{"formula": "(1 1 0)-oriented tetragonal Ag1 Au1 Ta1 surface", "sg": "P4/nmm", "case": "slab thickness = 8.1 Å", "xc": "HISS", "remark": "doubtful: it includes the strain energy of another functional's geometry", "γ_surf [J m-2]": 1.76}
{"formula": "monoclinic As2 Ga3 In3 N4", "sg": "Cm", "xc": "DFT (r2SCAN)", "D(E) averaged from about 0.4 eV below to about 0.4 eV above E_F [states/eV per atom]": 0.067}